Computed values

| Formula | Space group | System | Method | Shortest C-Si distance [Å] | Displacement of C off the lattice site [Å] |
|---|---|---|---|---|---|
| orthorhombic nickel silicide NiSi | Pnma | defect pair of platinum and off-center carbon, each replacing one nickel atom,, MnP prototype, 96-site cell, d_pair = 3.40 Å, d_sites = 3.85 Å, 2 host atoms neighboring both defects, C adjacent to 4 Si + 1 Ni | DFT (r2SCAN) | 1.88 | 0.91 |